First-principles data

At the r2SCAN level, Al2AgMgBa (space group Imm2) shows a Mg NQCC (absolute value) of 2.58 MHz, a highest pure quadrupole resonance frequency of magnesium of 0.771 MHz, an electric field gradient (EFG) V_zz at silver nuclei of 9.47 ×10²¹ V/m² and an EFG asymmetry parameter η at the Ag site of 0.11.

According to r2SCAN, In6Au5 (space group C2/m) has an atomic volume of 25 Å^3/atom.

At the r2SCAN level, MgTi2O5 (space group C2/c) shows an electron effective mass m* of 2.80 m_e.

At the r2SCAN level, NdNaP2S6 (space group P-1) shows an E_form of -1.1 eV atom⁻¹.

At the HSE06 level, CrMnY2O6 (space group P21/c) shows a largest sphere-integrated Mn moment magnitude of 3.31 μ_B and a largest sphere-integrated Cr moment magnitude of 2.42 μ_B.

At the r2SCAN level, CuPt3Si5 (space group C2/c) shows an ε_2^inter(3 eV) of 9.5 and an ε_2^inter(5 eV) of 9.2.

According to r2SCAN, RhFe3As8 (space group P2/m) has a ⟨q_Bader⟩(Fe) of 0.35 e, a ⟨q_Bader⟩(Rh) of -0.10 e and a ⟨q_Bader⟩(As) of -0.12 e.

According to r2SCAN, GaNi3Nb2 (space group P63/mmc) has a free-carrier plasma frequency of 3.23 eV, a root-mean-square Fermi velocity of 2.39 ×10⁵ m/s, a ρλ of 12.9 ×10⁻¹⁶ Ω m², a plasma frequency along the direction where it is lowest of 3.13 eV, a maximum Drude plasma frequency of 3.42 eV and a ρλ along the most favorable axis of 11.6 ×10⁻¹⁶ Ω m².

At the r²SCAN+rVV10 level, SnHgCs2Cl6 (space group Fm-3m) shows an electron DOS mass m_de of 0.64 m_e, an effective density of states for electrons at T = 300 K of 1.3e+19 per cm³, an energy offset of the second conduction band from the first of 3.64 eV, a hole eff. mass of 0.49 m_e, a hole DOS effective mass of 3.6 m_e and a N_v at 300 K of 1.7e+20 per cm³.

At the r2SCAN level, SnIn2Mg (space group Cmmm) shows a distance between nearest indium atoms of 3.16 angstrom and a minimum Mg–Sn interatomic distance of 3.16 angstrom.

According to r²SCAN shifted to the HSE06 gap, CdSbS2Cl (space group Pnma) has a n_a(589 nm) of 2.76, an index of refraction for b-polarized light (589 nm) of 3.21 and a refractive index at 589 nm for light polarized along c of 2.91.

At the r2SCAN level, InRuY2C (space group P4/mmm) shows a n(In 5p) per atom summed over filled states of 2.3, a barycentre of the filled part of the In 5p band referenced to the Fermi energy of -2.20 eV, a n(C 2p) per atom summed over filled states of 3.2 and a barycentre of the filled part of the C 2p band referenced to the Fermi energy of -3.69 eV.